reaction Ru(acac)2(CO)2(g) + 5 H2(g) → Ru(s) + 6 CO(g) + 6 CH4(g), acac: acetylacetonate
functional: ωB97M-V with measured sublimation enthalpies
remark: this method missed its lab check
ΔH(298 K) of reaction: -0.53 eV

a-Al$_{2}$O$_{3}$ with an OH site density of 7.2 sites/nm², reaction Mo(CO)6 → Mo(CO)5* + CO at a full inhibitor layer of trichloro(propyl)silane (bound by Si(nPr)Cl3 + H* → SiC3H7Cl2* + HCl; 2.7 per nm²), less one molecule per cell,, lateral cell area: 1.11 nm²
functional: optB88-vdW//r2SCAN+rVV10
remark: not checked against measurements; one patch of a glass that a learned potential made; the separated products may be too high; the slab has a lower form
overall reaction energy, separated reactants to separated products: 0.27 eV

the reaction C2H4* → 2 CH2* on Co/Si-terminated CoSi(100)
functional: rev-vdW-DF2
stretched C–C distance of the dissociating bond in the transition state: 2.05 Å
ν$_{imag}$ of the transition state (magnitude, slab frozen): 463 cm^-1
net Bader charge on the adsorbate in the activated complex: -1.18 e
ΔE$_{ZPE}$‡ for the forward reaction: -0.08 eV

reaction Ti(CH3CH(CH3)O)4(NH3)* → Ti(CH3CH(CH3)O)3(NH3)* + CH3CH(CH3)O* on N/Ti-terminated TiN(100)
functional: optB88-vdW//rev-vdW-DF2
remark: the same calculation in rev-vdW-DF2 missed its lab check
forward barrier E$_{a}$,fwd, referenced to the adsorbed reactant: 1.11 eV

t-Hf$_{0.5}$Zr$_{0.5}$O$_{2}$ (P42/nmc), in-plane cell vectors of the polar phase's (111) plane scaled by 0% biaxial strain, own orientation of lowest energy, one special quasi-random Hf$_{16}$Zr$_{16}$O$_{64}$ cell
functional: HSE06 on r2SCAN+rVV10 geometries
remark: not checked against measurements
calculated E$_{gap}$: 5.95 eV

bare monoclinic HfO2(-111), surface O atom (bonded to 2 Hf, and to Si of the adsorbate; 0.1 Å above the adsorbate-free surface's top heavy atom) beside reacted Si2H6 (split into SiH3 (on O) and SiH3 (on Hf)), coverage 0.76 per nm²
functional: HSE06 ΔSCF on r2SCAN+rVV10 geometries
remark: its lab check passed, but had no case like this; other products may be lower
BE(O 1s) relative to E$_{vac}$ of the surface prior to adsorption (single-line experimental calibration): 536.62 eV
O 1s binding energy shift relative to the substrate peak: 1.14 eV

the gas-phase reaction AlH(CH3)F → Al(CH3) + HF
functional: r2SCAN-D4//PBE0-D3(BJ)
remark: the same calculation in ωB97M-V missed its lab check on main-group barriers; the saddle lies below the separated products
single-step activation enthalpy at 298 K: 314.9 kJ/mol

wet-etch reaction in which HCl in water breaks the Si-Si bond of silicon modeled as a SiH$_{2}$(SiH$_{3}$)-SiH$_{3}$ cluster, reactants plus 3 explicit H2O, preformed etchant complex conc. 1 M, direct non-adduct route
functional: ωB97M-V/C-PCM//B3LYP-D4
remark: this method missed its lab check; the change with temperature is unreliable
log10 of the per-bond transition state theory rate in s⁻¹ at 80 °C with 1 M preformed etchant complex: -7.5

β-Si3N4 (P63/m), P on N's site, charge +1, spin 1/2, on the N site with 3 Si at a mean 1.73 Å, about C3h symmetry, nucleus: Si with 4 N at 1.73 to 1.76 Å, 3.38 Å from the atom with the most spin, mean of 6 alike
functional: r2SCAN on HSE06 geometries
remark: this charge is never the stable one; the isotropic part lacks core polarization
isotropic hyperfine interaction with the ²⁹Si nucleus: 2.95 MHz
²⁹Si anisotropic hyperfine parameter b (with A∥ = a + 2b): -0.54 MHz

amorphous InGaZnO4 (cooled at 270 K/ps), In atom (bonded to 5 O and 1 H; to 5 O without the defect; 1.93 Å from the defect) at interstitial H (charge -1; as H on metal; nearest metals In at 1.8 Å, In at 1.9 Å, In at 2.6 Å, Zn at 3.2 Å and In at 3.6 Å)
functional: r2SCAN
remark: such values missed their lab check, which had only other elements; a learned potential made the glass; usually not the lowest form at this charge
¹¹⁵In NQCC (C_Q): -199 MHz
electric-field-gradient (EFG) asymmetry η: 0.44

interstitial N at the metastable form of the coincidence interface of tetragonal MoSi2(110) with O-terminated α-quartz SiO2(0001), lowest-energy interstitial position, area per solute 1.59 nm², commensurate at 9:7 surface cells, twist angle of 19°, in-plane strains of 4.4% and 4% in SiO$_{2}$
functional: r2SCAN
remark: not checked against measurements; an idealized interface, with no sites tried inside the SiO2; the partner has distorted; the clean interface may be only metastable; may not be fully relaxed; the host has moments that may be an artifact
E$_{seg}$ relative to a bulk MoSi$_{2}$ interstitial site (negative = bound): -4.50 eV

h-boron nitride, nitrogen-site chlorine (Cl$_{N}$), chemical potentials referenced to the elemental phases
functional: r2SCAN+rVV10 with HSE06 band edges
remark: not converged with the cell's size; not checked against measurements
defect formation energy at mid-gap: 7.15 eV
q minimizing the formation energy E$_{f}$(q) at E$_{F}$ = E$_{g}$/2 above the VBM: 0.00 e

interstitial N at the Σ3 (111)[1-10] symmetric tilt grain boundary in CsCl-type NiAl, boundary loaded with 3.52 solute atoms per nm²
functional: LAK + Landauer transport
remark: the same calculation in r2SCAN missed its lab check on pure metals' clean boundaries; may not be converged
ΔRA relative to the clean boundary: 0.168 fΩ m²
area-normalized resistance: 0.886 fΩ m²
average electron reflection coefficient: 48.8 %
Landauer–Büttiker conductance per unit area: 0.5514 ×10¹⁵ S/m²

Si(001) surface with a 2×1 surface unit cell and H termination, reaction SiHCl(g) + H* → SiH2Cl* (insertion in a surface bond) at a surface Si atom, 2.36 nm² slab cell
functional: ωB97M-V//r2SCAN+rVV10 with a CCSD(T) cluster correction
remark: not checked against measurements
precursor-state adsorption energy before reaction (negative = bound): -0.68 eV
reaction energy relative to the separated reactants: -2.33 eV

dimolybdenum carbide (Mo$_{2}$C) (Pbcn), ruthenium impurity atoms dissolved, chemical-potential range limited by precipitation of the pure elements or by vacancies forming spontaneously, without other compounds as competing phases
functional: optB86b-vdW on r2SCAN geometries
remark: the same calculation in r2SCAN missed its lab check; this route is in doubt
Q (V_Mo mechanism, equilibrium, Mo-rich, from the most stable site): 5.12 eV
C-rich equilibrium activation enthalpy of diffusion via V_Mo, with its most stable site as the zero of energy: 4.84 eV

amorphous multicomponent oxide with In, Ga and Zn cations in a mole ratio of 3:1:2, O atom (bonded to 2 In and 2 Zn; 3.32 Å from the defect) at an O vacancy holding one H (charge +1; as H on metal; the missing O was bonded to 3 In and 1 Ga; nearest metals In at 2.0 Å, In at 2.2 Å, In at 2.3 Å, Ga at 2.8 Å and Zn at 3.2 Å)
functional: LAK on r2SCAN geometries
remark: such values missed their lab check; a learned potential made the glass; the sign means little, as η is near 1
¹⁷O quadrupole coupling constant (C_Q): 2.43 MHz

atomic fluorine on an unsupported MoSe$_{2}$ monolayer, at an adsorbate coverage of 0.66 per square nanometre
functional: r2SCAN+rVV10
remark: not checked against measurements
energy of adsorption, negative when adsorption is favorable: -1.58 eV
adsorption energy relative to ½ F$_{2}$: -0.72 eV

wurtzite AlN with Lu on 33.3% of the cation sites, stress-free, one quasi-random Al32Lu16N48 cell
functional: HSE06
longitudinal bulk acoustic wave velocity along the c axis, open circuit: 6.61 km s⁻¹

Zr-site Cu in amorphous Zr$_{41}$Si$_{11}$N$_{48}$, mean of the per-site values
functional: r2SCAN
remark: not checked against measurements; a learned potential made the glass
energy of substitution with Cu and Zr chemical potentials taken from the bulk elements: 3.55 eV

gas-phase reaction Ta(NtBu)(NEtMe)3 → Ta(NtBu)(NHMe)(NEtMe)2 + C2H4
functional: ωB97M-V//PBE0-D3(BJ)
remark: not checked against measurements
reaction enthalpy at 298 K: 82.4 kJ/mol
Gibbs free energy of reaction at 298 K and 1 bar: 30 kJ/mol
Gibbs free energy of reaction at 500 K and 1 bar: -7 kJ/mol
Gibbs free energy of reaction at 700 K and 1 bar: -43 kJ/mol

gas-phase reaction CH3CH2SH + Si(CH3)(OSiH3)3 → CH4 + Si(OSiH3)3(SCH2CH3), second reactant: a molecular model of a methyl; surface modeled: a low-k organosilicate
functional: PBE0-D3(BJ)//ωB97X-D3(BJ)
remark: not checked against measurements
ΔH‡ (298 K, singlet path, vs. separated reactants): 204.2 kJ/mol

OSG (SiCOH) with two methyl groups per three Si atoms (modeled as Si$_{27}$C$_{18}$O$_{45}$H$_{54}$), one H2O molecule
functional: r2SCAN on r2SCAN+rVV10 geometries
remark: not checked against measurements; the glass is a bond-switching model
incorporation energy at the lowest-energy site (relative to the isolated gas species, negative if bound, median of 5 supercells): -0.33 eV

single Ir adatom on α-cristobalite SiO2(101) with 4.9 single silanols per nm², unreacted adsorbed state
functional: PBEsol
remark: the same calculation in r2SCAN+rVV10 missed its lab check; may include a change of the surface itself; rests on an intact structure that is metastable against reacting with the surface
−E$_{ads}$, relative to the free atom (positive for stable adsorption): 2.11 eV

2H-WS2 (P63/mmc) with Nb on 3.12% of the W sites (5.7×10²⁰ cm⁻³), bulk layered crystal, periodic array of neutral dopants, at the undoped r2SCAN+rVV10 lattice, no spin-orbit coupling
functional: r2SCAN on r2SCAN+rVV10 geometries
remark: not checked against measurements
cell volume times rms matrix element of the dopant potential between valence states separated by 0.57 Å⁻¹ and lying 0.52 eV from the band edge: 87 eV Å³